Calculated properties

When a neutral Sm monovacancy (VSm) in SmSF (P4/nmm) (calculated in a cell of 24 atoms) is calculated with HSE06 hybrid DFT, the cell spin magnetic moment is 32.01 Bohr magnetons and the largest local spin magnetic moment μ_spin is 4.946 Bohr magnetons.